First-principles data

Crystal, Space group, Method, Remark, Result
iron oxychloride (FeOCl), "Cm, no. 8", r2SCAN+U, the magnetic order is undecided, maximum local magnetic moment 3.94 μB; magnetization 0.23 T; magnetic energy difference ΔE = E_other − E_FM (lowest-energy other order) -125 meV per magnetic atom
Na2PdH3, Pmmm, r2SCANh, -, maximum local magnetic moment 0.05 μB; magnetization 0.01 T
NbRe₂Sb, "Fm3̄m, no. 225", r2SCAN+rVV10, -, magnetic moment per atom 0.00 μB/atom
Ti₂Cu₄Zn, "R3̄m, no. 166", DFT-r2SCAN, -, enthalpy of formation -0.11 eV/atom
YCd4O(BO3)3, Cm, DFT-HSE06, -, theoretical E_gap 3.74 eV
KTl₂VO₄, "P2₁/m, no. 11", r2SCAN+rVV10, -, enthalpy of formation -1.92 eV/atom
ThMgIn, "P6̄2m, no. 189", DFT-r2SCAN, -, enthalpy of formation -0.30 eV/atom
dolomite-type LuCr(BO₃)₂, -, r2SCAN+U, -, crystallographic density D_x 5.77 g cm⁻³; energy above the lowest-energy combination of other phases 7 meV per atom
Pd2AgSi, P4/mmm, DFT-r2SCAN, -, average volume per atom 14.8 A^3/atom
BaMn₂S₂, "I4/mmm, no. 139", DFT-PBE, -, average volume per atom 18.7 A^3/atom
LaOs₂P₂, "I4/mmm, no. 139", DFT-r2SCAN, -, average volume per atom 18.0 A^3/atom
GdYZr3N5, R3m, DFT-r2SCAN, -, bulk modulus K 220 GPa